First-principles data

CaSbSe$_{2}$F (P4/nmm) by rev-vdW-DF2 -> E$_{f}$ -1.76 eV/atom
beta-Mn2V2O7 (C2/m), -2.4% biaxial strain in the (001) plane, other dimensions held by MN15 -> magnetic moment per atom 0.91 Bohr magnetons per atom
titanium(II) selenide (TiSe) (P6$_{3}$/mmc), using the TiPo cell parameters by BEEF-vdW -> DOS near E$_{F}$ (about ±0.2 eV) 1.313 states/eV per atom, average v$_{F}$ 1.655 10⁵ m/s
Zr$_{6}$Cr (R$\bar{3}$) by PET-OMat-S (machine-learned potential) -> atomic volume 21.6 Å³/atom
VMnFeZn (F-43m) by MS-PBEl (remark: doubtful) -> DOS near E$_{F}$ (about ±0.2 eV) 0.716 states/eV per atom, average v$_{F}$ 1.916 10⁵ m/s, spin polarization near E$_{F}$ -88.01 %, largest atomic spin magnetic moment 2.813 μB
Li$_{2}$PbSi (F$\bar{4}$3m) by vdW-DF-cx -> atomic volume 20.7 Å³/atom
NbCo2Sn (Fm-3m) by r²SCAN -> reflectance at 589 nm 57.73 %, index of refraction at 589 nm 6.169, index of refraction at 193 nm 1.921, optical constant k at λ = 193 nm 2.281
HHgOF (Pmn2$_{1}$), using the HCdOF cell parameters by GW (G0W0 from r2SCAN) -> calculated energy band gap 1.77 eV
Cs2TlCrF6 (Fm-3m) by HSE06 -> G$_{H}$ 13.33 GPa, E$_{VRH}$ 35.54 GPa, stiffness matrix element C11 63.39 GPa, stiffness matrix element C12 21.38 GPa, stiffness matrix element C44 9.76 GPa, largest atomic spin magnetic moment 2.592 μB
FeNi3 (I4/mmm) by PBEsol -> longitudinal sound speed in the polycrystalline material 6.355 km s⁻¹, transverse elastic wave velocity in the polycrystal 3.434 km s⁻¹, Debye temperature from elastic constants 519.6 K; vs experiment: FeNi3 (phase not stated): Debye temperature = 400 K (calorimetric, approximate value, specific heat)
W$_{2}$HfS$_{2}$Se$_{4}$ (P3m1) by r²SCAN (remark: doubtful: it includes the strain energy of another functional's geometry) -> E$_{f}$ -0.84 eV/atom
La$_{2}$O$_{2}$Cl$_{5}$ (Cmmm) by HSE06 (remark: doubtful: it includes the strain energy of another functional's geometry) -> E$_{f}$ -1.70 eV/atom